Simulation summary

Boltzmann equation in r2SCAN+rVV10 predicts that MgBeTe₂ (I4̄2d) (temperature: 300) has an orientation-averaged phonon thermal conductivity at room temperature from r²SCAN Boltzmann transport calculations of 15.37 W/mK, a κ_lat along the lowest-conductivity axis (T = 300 K, r2SCAN+rVV10) of 14.1 W/mK, a κL anisotropy (max/min) at room temperature from the r²SCAN phonon BTE of 1.13, an average relative linewidth ⟨Γ/ω⟩ at room temperature from the r2SCAN phonon Boltzmann equation of 0.49 % and a fractional contribution of intermode tunnelling to κph at room temperature from the phonon Boltzmann equation in r2SCAN of 0.71 %.
Boltzmann equation in r2SCAN predicts that kyanite-type Al₂GeO₅ (temperature: 300) has an orientation-averaged phonon thermal conductivity at room temperature from r²SCAN Boltzmann transport calculations of 21.44 W/mK, a lowest directional κL at room temperature (r2SCAN) of 18.9 W/mK, a κL anisotropy (max/min) at room temperature from the r²SCAN phonon BTE of 1.28, an average relative linewidth ⟨Γ/ω⟩ at room temperature from the r2SCAN phonon Boltzmann equation of 0.80 % and a fractional contribution of intermode tunnelling to κph at room temperature from the phonon Boltzmann equation in r2SCAN of 2.95 %.
Boltzmann equation in r2SCAN predicts that Al₂Si₂O₇ (P1̄) (temperature: 300) has an orientation-averaged phonon thermal conductivity at room temperature from r²SCAN Boltzmann transport calculations of 24.92 W/mK, a lowest directional κL at room temperature (r2SCAN) of 21.5 W/mK, a κL anisotropy (max/min) at room temperature from the r²SCAN phonon BTE of 1.27, an average relative linewidth ⟨Γ/ω⟩ at room temperature from the r2SCAN phonon Boltzmann equation of 0.98 % and a fractional contribution of intermode tunnelling to κph at room temperature from the phonon Boltzmann equation in r2SCAN of 1.55 %.
Boltzmann equation in r2SCAN+rVV10 predicts that NbSe2I2 (C2/m) (temperature: 300) has an orientation-averaged phonon thermal conductivity at room temperature from r²SCAN Boltzmann transport calculations of 2.66 W/mK, a minimum over directions of the lattice thermal conductivity κl at room temperature from r2SCAN Boltzmann transport of 0.69 W/mK, a κL anisotropy (max/min) at room temperature from the r²SCAN phonon BTE of 6.07, an average relative linewidth ⟨Γ/ω⟩ at room temperature from the r2SCAN phonon Boltzmann equation of 1.56 % and a fractional contribution of intermode tunnelling to κph at room temperature from the phonon Boltzmann equation in r2SCAN of 2.70 %.